Computed values

* GaSc2N3 in #71, +2.4% (001) biaxial strain, out-of-plane dimension fixed: PBEsol strain energy 18.40 meV per atom, ⟨σ∥⟩ (tension positive) 11.38 GPa
* MgZnTe2 in Pmc21, -2.4% biaxial strain in the (100) plane: OFR2 strain energy 7.186 meV per atom, ⟨σ∥⟩ (tension positive) -1.733 GPa
* In2O3 in #12, -3% uniaxial strain parallel to [100]: PET-OMAD-S (machine-learned potential) strain energy 3.548 meV per atom, uniaxial stress (tension positive) -3.049 GPa
* rock-salt InN in Fm-3m, +1.5% uniaxial strain along [110]: GFN1-xTB (tight binding) strain energy 1.611 meV per atom, uniaxial stress (tension positive) 2.222 GPa
* Ga3InP3As in #160, (0001) plane strained biaxially by -1.5%: r²SCAN strain energy 5.511 meV per atom, ⟨σ∥⟩ (tension positive) -2.719 GPa
* Ru3As7P5 in #1, +3% strain along [010], no Poisson relaxation: r²SCAN strain energy 11.08 meV per atom, uniaxial stress (tension positive) 6.512 GPa
* La4S2TeSeH4 in C2/m, +2.4% biaxial strain in the (001) plane, other dimensions held: PET-MAD-S 1.6 (machine-learned potential) strain energy 11.70 meV per atom, ⟨σ∥⟩ (tension positive) 3.676 GPa
* CdZnHgMgTe4 in #8, (010) plane strained biaxially by -3%: r²SCAN strain energy 11.89 meV per atom, ⟨σ∥⟩ (tension positive) -1.820 GPa
* NaKCs2OI2 in #71, (001) plane strained biaxially by -2.4%: PET-OMat-S (machine-learned potential) strain energy 5.390 meV per atom, ⟨σ∥⟩ (tension positive) -0.979 GPa
* zinc-blende InP in #216, +3.6% shear deformation between [110] and [001]: r²SCAN strain energy 4.779 meV per atom, σ_shear 1.650 GPa
* 4H-ZnS in P63mc, +1.2% uniaxial strain along [11-20]: LDA strain energy 0.815 meV per atom, uniaxial stress (tension positive) 1.141 GPa
* Ba3P2O2Se6 in P-3m1, +0.75% biaxial strain in the (0001) plane: r²SCAN strain energy 0.465 meV per atom, ⟨σ∥⟩ (tension positive) 0.341 GPa
* PtSnS2Se2 in #12, +1.6% uniaxial strain parallel to [001]: r2SCAN+D3(BJ) strain energy 2.227 meV per atom, uniaxial stress (tension positive) 1.966 GPa
* ordered Mg0.6Zn0.4O in #166, (0001) plane strained biaxially by -0.8%: rigid-ion Morse (force field) strain energy 1.391 meV per atom, ⟨σ∥⟩ (tension positive) -3.025 GPa
* TiZnN2 in #122, +4.5% (001) biaxial strain, out-of-plane dimension fixed: PET-OMat-S (machine-learned potential) strain energy 44.99 meV per atom, ⟨σ∥⟩ (tension positive) 11.87 GPa
* BiLi2RbBr3Cl3 in #1, (100) plane strained biaxially by -0.5%: PBEsol strain energy 0.119 meV per atom, ⟨σ∥⟩ (tension positive) -0.123 GPa